- tetragonal Si2CS2 (I-4m2): r²SCAN+D4 enthalpy of formation -0.48 eV per atom
- orthorhombic SrLu2NiO5 (Pnma): DFT (r2SCAN) density 8.44 g/cm³, cohesive energy 6.30 eV per atom
- rhombohedral aluminum monoselenide (R3m): r²SCAN+rVV10 theoretical band gap 1.48 eV
- monoclinic Dy4ScS7 (C2/m): r²SCAN+rVV10 maximum plasma energy ħω_p 3.36 eV, ratio of the highest to the intermediate plasma energy ħω_p 2.2